orthorhombic Mg2ZrO4 [Imma, no. 74]; r2SCAN+D3(BJ); computed energy gap 4.42 eV
rhombohedral Ga5As4Sb [R3m, no. 160]; MGGAC; computed energy gap 0.97 eV
tetragonal PrMn2Ge2 [I4/mmm, no. 139]; PBEsol+U; computed energy gap 0.00 eV
rhombohedral BiGaSe3 [R3m, no. 160]; r2SCANh; computed energy gap 0.80 eV
monoclinic Au2GeSe3 [Cc, no. 9]; SCAN+rVV10; computed energy gap 0.83 eV
hexagonal titanium mononitride [P6_3/mmc, no. 194], started as NiAs type; HSE06; computed energy gap 0.00 eV; vs expt.: TiN (phase not stated): band gap 0 eV (metallic, no gap)
monoclinic ZrTeS4 [P2/m, no. 10]; MVS; computed energy gap 1.27 eV
Hg2Zn2S3Te [P3m1]; PBEsol+U; computed energy gap 0.00 eV
trigonal HfTi2S5Se [P3m1, no. 156], on the lattice of HfZr2S5Se; HISS; computed energy gap 1.17 eV
hexagonal Ti4ZnC2S [P-6m2, no. 187]; r2SCAN+SOC; computed energy gap 0.00 eV
RuPd [R-3m]; PBEsol; computed energy gap 0.00 eV
tetragonal Hf2SnSb3 [P-4m2, no. 115], +2.25% biaxial strain in the (100) plane; r2SCAN; computed energy gap 0.00 eV